Calculated properties

crystal	space group	case	theory	shortest Ru–Ru distance [Å]	smallest separation between any ruthenium atom and its nearest aluminum neighbour [Å]	shortest Al–Al distance [Å]
Ru2Al3	I4/mmm	randomly placed Ru vacancies, 3.0 per 100 lattice sites, or 8% of the Ru sites	PBEsol	2.91	2.45	2.61